Computed values

According to HSE06 ΔSCF on r2SCAN geometries, B on Si's site next to F on C's site in 4H-SiC in P63mc (4H polytype, charge 0, on the C site with 4 Si at 1.89 Å and the Si site with 4 C at 1.89 to 1.90 Å, atom: F with 1 Si at 1.64 Å, part of the defect) (remark: such values missed their lab check, which had only other elements) has a ΔEB(F 1s) relative to F_C (q = +1) of -1.76 eV. According to r2SCAN ΔSCF on r2SCAN+rVV10 geometries, an F atom (bonded to B; F-B 1.37 Å; one of 2 alike) of intact adsorbed BF3 on α-cristobalite SiO₂ (101) with silanol number αOH = 4.9 nm⁻² (single silanols) (adsorbate coverage of 0.61 per nm²) (remark: not checked against measurements) has a F 1s binding energy minus that of F bonded to B in gaseous BF₃ of -2.48 eV, an initial-state contribution to the F 1s core-level shift relative to F bonded to B in gas-phase BF₃ of -1.25 eV and an electronic relaxation part of the fluorine 1s XPS shift, referenced to F attached to B in BF₃ vapour of -1.23 eV. At the PBEsol ΔSCF on r2SCAN geometries level, In on Si's site next to interstitial F in diamond cubic Si in Fd-3m (charge 0, atom: F with 1 Si at 1.65 Å and 1 In at 2.16 Å, part of the defect) (remark: such values missed their lab check, which had only other elements; one k-point can split like atoms by about 0.3 eV) shows a F 1s core-level shift with respect to the fluorine interstitial in the +1 charge state of -1.63 eV. At the r2SCAN ΔSCF on r2SCAN+rVV10 geometries level, an F atom (bonded to Ge; accepting an H bond from O; one of 4 alike) of intact adsorbed GeF4 on hydroxylated α-Al₂O₃(0001) (15.3 bridging OH/nm²) (adsorbate coverage of 0.73 per nm²) (remark: not checked against measurements) shows a F 1s binding energy minus that of F bonded to Ge in gaseous GeF₄ of -3.84 eV, an initial-state contribution to the F 1s core-level shift relative to F bonded to Ge in gas-phase GeF₄ of -2.58 eV and an electronic relaxation part of the fluorine 1s XPS shift, referenced to F attached to Ge in GeF₄ vapour of -1.26 eV. According to PBEsol ΔSCF on r2SCAN+rVV10 geometries, an F atom (in F5Mo; bonded to Mo, and to Co of the surface; one of 2 alike) of the adsorbed product of the step MoF6 → MoF5* + F* on bare Co(0001) (coverage 1.19 per nm²) (remark: not checked against measurements; the product may have lower forms) has a F 1s BE shift (after adding the work function of the surface without adsorbates, reference: F attached to Mo in MoF₆ vapor) of -3.97 eV. According to RPBE ΔSCF on r2SCAN+rVV10 geometries, an F atom (bonded to C; F-C 1.34 Å; one of 3 alike) of intact adsorbed hexafluoroacetylacetone (enol) on bare Ru(0001) slab (adsorbate coverage of 0.99 per nm²) (remark: not checked against measurements) has a core-level F 1s binding-energy shift (relative to F bonded to C in gaseous Hhfac, 1.34 Å from its heavy neighbour, after adding the adsorbate-free surface's work function) of -2.03 eV. At the r2SCAN ΔSCF level, Fᵢ in diamond-cubic Ge in Fd-3m, cubic (at the measured lattice, charge +1, atom: F with 2 Ge at 1.90 Å, part of the defect) (remark: such values missed their lab check, which had only other elements; one k-point can split like atoms by about 0.3 eV) shows a F 1s core-level shift with respect to the fluorine interstitial in the -1 charge state of 3.86 eV, an initial-state contribution to the F 1s core-level shift relative to interstitial F in charge state -1 of 3.41 eV and a F 1s XPS shift due to final-state effects (referenced to interstitial fluorine in the -1 charge state) of 0.45 eV. According to r2SCAN ΔSCF on r2SCAN+rVV10 geometries, an F atom (in F5W; bonded to W, and to 2 Hf of the surface) of reacted WF6 (split into F5OW (with O from the slab, on Hf) and F (on Hf)) on clean monoclinic HfO₂(001) surface (adsorbate coverage of 0.95 per nm²) (remark: not checked against measurements; the surface is metastable, as it has a lower form; other products may be lower) has a F 1s binding energy minus that of F bonded to W in gaseous WF₆ of -0.91 eV, an initial-state contribution to the F 1s core-level shift relative to F bonded to W in gas-phase WF₆ of 0.31 eV and an electronic relaxation part of the fluorine 1s XPS shift, referenced to F attached to W in WF₆ vapour of -1.22 eV. At the RPBE ΔSCF on r2SCAN+rVV10 geometries level, an F atom (bonded to B; accepting an H bond from O; one of 3 alike) of intact adsorbed BF3 on TiN(111), with a full layer of O in the places of the next N, and H on one O in three (coverage 1.08 per nm²) (remark: not checked against measurements; an idealized termination) shows a F 1s BE shift (after adding the work function of the surface without adsorbates, reference: F attached to B in BF₃ vapor) of -5.18 eV. At the PBEsol ΔSCF on r2SCAN+rVV10 geometries level, an F atom (bonded to Mo; F-Mo 1.86 Å) of intact adsorbed MoF6 on O(2×1)/Mo(110) with threefold-hollow adsorption at θ_O = 0.5 (adsorbate coverage of 0.89 per nm²) (remark: not checked against measurements; partly dissociated, with a bond stretched by over 18%; at best metastable, as a reacted form is lower; a bond of the surface opens) shows a F 1s BE shift (after adding the work function of the surface without adsorbates, reference: F attached to Mo in MoF₆ vapor) of -4.22 eV. According to r2SCAN ΔSCF, Ge on Zr's site next to interstitial F in monoclinic ZrO2 in P21/c (charge -1, on the O site with 3 Zr at 2.05 to 2.16 Å, atom: F with 3 Zr at 2.17 to 2.45 Å, 7 O at 2.39 to 2.77 Å and 1 Ge at 2.71 Å, part of the defect) (remark: such values missed their lab check, which had only other elements) has a ΔEB(F 1s) relative to F_O (q = +1) of -1.65 eV, an initial-state contribution to the F 1s core-level shift relative to substitutional F on the O site in charge state +1 of -1.51 eV and a core-hole screening contribution to the F 1s binding-energy shift with respect to substitutional F_O with charge +1 of -0.14 eV. According to PBEsol ΔSCF on r2SCAN geometries, the F_N–F_N complex in alpha-GaN (charge +2, atom: F with 3 Ga at 2.03 to 2.11 Å, 1 N at 2.51 Å and 1 F at 2.53 Å, part of the defect) (remark: such values missed their lab check, which had only other elements) has a ΔEB(F 1s) relative to F_N (q = +2) of -0.86 eV. According to RPBE ΔSCF on r2SCAN+rVV10 geometries, an F atom (bonded to Si of the surface) of reacted BF3 (split into BF2 (on Co) and F (on Si)) on clean Si-Co-Si trilayer-terminated CoSi₂(111) (adsorbate coverage of 0.91 per nm²) (remark: not checked against measurements; other products may be lower) has a F 1s BE shift (after adding the work function of the surface without adsorbates, reference: F attached to B in BF₃ vapor) of -5.04 eV. According to r2SCAN ΔSCF on r2SCAN+rVV10 geometries, an F atom (in C4F5; bonded to C; F-C 1.30 Å) of reacted hexafluorobutadiene (split into F (on Ir) and C4F5 (on Ir and O)) on Ir(111), with a quarter layer of O in fcc hollows (2×2) (coverage 0.98 per nm²) (remark: not checked against measurements; other products may be lower) has a shift in fluorine 1s binding energy, referred to the vacuum level by adding the adsorbate-free surface's work function, from that of C-bonded F lying 1.31 Å from its heavy neighbor in C₄F₆ vapor of -2.44 eV, an initial-state part of the F 1s shift (relative to F bonded to C in gaseous C4F6, 1.31 Å from its heavy neighbour, after adding the adsorbate-free surface's work function) of -0.03 eV and a final-state (screening) part of the F 1s shift (relative to F bonded to C in gaseous C4F6, 1.31 Å from its heavy neighbour, after adding the adsorbate-free surface's work function) of -2.41 eV.